Simulation summary

Q: What does rev-vdW-DF2//r2SCAN+rVV10 give for the etch step *Al + *OH + HF(g) + NH3(g) → *Al-F + H2O(g) + NH3(g) (HF turning OH into H2O, with NH3 as the proton's relay) on OH/H-terminated AlN(10-10) (one OH per surface Al, one H per surface N) (lateral cell size: 0.93 nm²) (remark: not checked against measurements; the surface is metastable, as it has a lower form)?
A: The co-adsorption energy of the two reactant molecules (negative if bound) is -1.25 eV, the overall reaction energy (isolated reactants to isolated products) is -0.40 eV, the reaction energy ΔE$_{r}$ (free reactants to adsorbed products, desorption excluded) is -1.43 eV and the product desorption energy (total for both gas molecules) is 1.03 eV.

Q: What does optB86b-vdW on r2SCAN geometries give for Ca dissolved in Al (Fm-3m) (remark: the same calculation in r2SCAN missed its lab check on differences between solutes)?
A: The equilibrium activation enthalpy of vacancy-assisted diffusion, with its most stable site as the zero of energy is 0.86 eV.